Simulation summary

We ran r²SCAN + harmonic transition-state theory on an O vacancy near the interface of monoclinic HfO2 with its (001) face on amorphous SiO2 (2.2 Å into the amorphous SiO2 from interface 1, total charge 0, reaction: among the atoms of Si-Si + NH3, a step that breaks Si-Si and N-H and forms Hf-O, Hf-N, Hf-O, Si-O and Si-H) (remark: one path at one site in one model; a more direct path may be much lower; only H's modes are counted; no tunnelling; not checked against measurements) and found that its kH/kD for the forward reaction at 125 °C is 4.8, its kH/kD for the forward reaction at 400 °C is 2.6, its kr,H/kr,D at 125 °C is 2.4 and its kr,H/kr,D at 400 °C is 1.8. We ran PBEsol on rescaled r²SCAN geometries on an unsupported nanowire of diameter 0.82 nm with its axis along [100], made of HfSi2 (hafnium disilicide) [Cmcm, orthorhombic] (12 atoms per repeat, as Hf4Si8) (remark: this method missed its lab check on elements' work functions; partly reconstructed from the ideal cut) and found that its work function Φ is 4.19 eV. When the homogeneous gas reaction in which WH2(O)Cl2 and AlH3 swap ligands to yield WH3(O)Cl and AlH2Cl is calculated with PW6B95-D3(BJ)//ωB97X-D3(BJ) (remark: not checked against measurements), the molar reaction enthalpy ΔrH at T = 298 K is -58.0 kJ mol⁻¹. When the Mn-N pair (Mn on Co's site and interstitial N) in Co [Fm-3m] (108-site supercell) is calculated with r2SCAN (remark: not checked against measurements; r2SCAN overstates cobalt's moment; the functionals find different magnetic states; only an order of magnitude, with no vibrational entropy), the log₁₀ Keq for the pairing reaction X + Y ⇌ XY at 100 °C (dilute limit, concentrations normalized per host atom) is 5.2 and the log₁₀ Keq for the pairing reaction X + Y ⇌ XY at 400 °C (dilute limit, concentrations normalized per host atom) is 3.2. When the N_{O}-Nb_{Zr} complex in monoclinic zirconia [P21/c, monoclinic] (charge -1, spin 1/2, on the O site with 4 Zr at a mean 2.21 Å, about C1 symmetry, nucleus: Nb with 6 O at 2.03 to 2.28 Å and 1 N at 2.04 Å, part of the defect and with the most spin) is calculated with r²SCAN on HSE06 geometries (remark: transition-metal guests' couplings missed their lab check; much of the isotropic part may be the PAW potential's error; the PAW potential put a test molecule's isotropic part far off; the orbital term is left out, and may be large; in a test radical the isotropic part was over 25% off the all-electron value), the isotropic HFCC of niobium-93 is -276 MHz. When a Ga atom (neighbours O at 1.87, 1.92, 1.96 and 2.00 Å; H at 1.70 Å; nearest metal In at 3.05 Å; 1.7 Å from the defect) at an O vacancy with one H 2.7 Å away (charge -1; as H on metal; the missing O was bonded to 1 In and 2 Ga; the metals nearest to the vacant site are Ga at 0.8 Å, In at 2.3 Å, Ga at 2.8 Å, Ga at 3.2 Å and Ga at 3.5 Å) in In-Ga-O in the amorphous phase (In:Ga at. ratio 1:2) is calculated with r2SCAN (remark: not checked against measurements; a learned potential made the glass; metals trap two of the electrons, and in HSE06 such forms are almost never as stable as charge +1; without the cell's charged background, about 0.2 eV higher per unit of positive charge; with the core hole its sign may differ), the initial-state Ga 1s core-level binding energy shift relative to the Ga average in the defect-free film is -0.15 eV and the defect-induced initial-state shift in the Ga 1s binding energy of the same atom is -0.09 eV. We ran PBEsol on HSE06 geometries on the Si_{Hf}-W_{Hf} complex in monoclinic hafnium oxide [P21/c, monoclinic] (charge +1, spin 1/2, about C1 symmetry, nucleus: O with 1 W at 2.00 Å and 2 Hf at 2.07 to 2.15 Å, 2.0 Å from the atom with the most spin) and found that its isotropic hyperfine parameter a for ¹⁷O is 2.14 MHz, its ¹⁷O anisotropic hfi parameter (A∥ − a)/2 is -4.98 MHz, its electric quadrupole interaction constant eQV_zz/h of O-17 is -2.72 MHz and its integrated spin magnetization in the atom's Voronoi volume is 0.045 electrons. When the Mg_{Si}-Si_{N} complex in β-silicon nitride (on the N site with 3 Si neighbours at a mean 1.74 Å, net spin 0 μB at charge -1 and 1 μB at charge -2, in a metastable form at charge -1) is calculated with HSE06 (remark: such values missed their lab check), the Franck–Condon relaxation energy in charge state -1 after a vertical transition from charge state -2 is 1.11 eV, the SHR in charge state -1, from the geometry of charge state -2 is 26, the effective phonon energy at charge -1, -1/-2 configuration coordinate is 37 meV, the Franck–Condon relaxation energy in charge state -2 after a vertical transition from charge state -1 is 1.51 eV, the SHR in charge state -2, from the geometry of charge state -1 is 41 and the effective phonon energy at charge -2, -1/-2 configuration coordinate is 33 meV. We ran r2SCAN on the F_{O}-V_{O} complex in zircon (ZrSiO4) (charge -1, atom: F with 2 Zr at 2.09 to 2.28 Å, 1 O at 2.42 Å and 1 Si at 2.42 Å, part of the defect) and found that its ground-state Bader charge of F is -0.79 e. We ran r2SCAN on the B_{Ga}-Mn_{Ga} complex in hexagonal gallium nitride (charge 0, C1 symmetry, local vibrational mode: the 7th highest of 9, in a phonon gap) (remark: its lab check passed, but had no case like this) and found that its harmonic vibrational frequency shift on substituting ¹⁰B for the defect's ¹¹B is 2.7 1/cm. When 2H-MoTe2:Ta (P63/mmc, [Ta] = 5.4×10²⁰ cm⁻³, 4.17% of Mo sites) (bulk layered crystal, periodic array of neutral dopants, at the undoped r2SCAN+rVV10 lattice, no spin-orbit coupling) is calculated with LAK on r²SCAN+rVV10 geometries (remark: not checked against measurements; the sampled k-points may miss some valleys), the Fermi energy measured down from the top of the valence band in the dopant-free host with as many holes and a uniform neutralizing background is 0.121 eV. We ran rev-vdW-DF2 on CH3CH2O adsorbed on Ru(0001) precovered with 11.8 F per nm² (1.02 nm² cell) and found that its Bader charge on the adsorbate (net) is -0.24 e, its adsorption-induced work function change is -0.84 eV and its maximum harmonic vibrational wavenumber of the adsorbate is 3075 1/cm. When an ordered monolayer of the carboxylic acid C3H6O2 (R-COOH → RCOO* + ½ H2, R = ethyl) on bare (111)-oriented silver surface is calculated with rev-vdW-DF2 (remark: this kind of calculation missed its lab check), the grafting density giving the lowest per-molecule energy (of 3.97, 4.63 and 5.56) is 5.56 molecules/nm². We ran PW6B95-D3(BJ)//ωB97X-D3(BJ) on the product complex of the gas-phase ligand exchange WH3Br2 + AlH3 → WH4Br + AlH2Br (doublet) (remark: not checked against measurements; strong spin-orbit coupling is left out) and found that its H_rel (298 K, separated reactants as zero) is -194.9 kJ mol⁻¹. We ran LAK on r²SCAN geometries on an In atom (neighbours O at 1.99, 2.20, 2.21 and 2.59 Å; H at 2.07 Å; nearest metal Ga at 3.02 Å; 1.75 Å from the defect) with the most spin in its sphere at an O vacancy holding one H (charge 0; as H on metal; the missing O was bonded to 2 In and 2 Ga; nearest metals In at 1.8 Å, Ga at 2.1 Å, In at 2.5 Å, Ga at 2.9 Å and In at 3.0 Å) in In-Ga-O in the amorphous phase (In:Ga at. ratio 2:1) (remark: not checked against measurements; a learned potential made the glass; it may ionize in a larger cell; the isotropic part lacks core polarization; this form is never the stable one in HSE06) and found that its A_iso(¹¹⁵In) is 3169 MHz, its principal hyperfine parameter Aii of ¹¹⁵In (smallest in magnitude) is 3085 MHz, its ¹¹⁵In hyperfine coupling tensor principal component (intermediate in magnitude) is 3088 MHz and its ¹¹⁵In hyperfine coupling tensor principal component (largest in magnitude) is 3333 MHz. We ran HSE06 on interstitial H in the near-interface region of the Al2O3/In-terminated InAs(001) system (0.1 Å into the amorphous Al2O3 from interface 2, the lower cation-terminated (001) face of InAs against Al2O3, bonded to 1 O at charge +1, bonded to 1 O at charge -1) (remark: one site in one model; one charge is only metastable; includes a wider rearrangement of the stack; the H stays a proton, with its electrons on the stack's own atoms; a charge may be bound only by the small cell; an unsure charge correction; this method missed its lab check; includes rebonding) and found that its ET,vert(0→+1) − EV(InAs) is 0.32 eV, its E_rel (q: 0 → +1, after the vertical transition) is 0.47 eV and its total mass-weighted displacement, +1/0 is 5.6 amu^½ Å.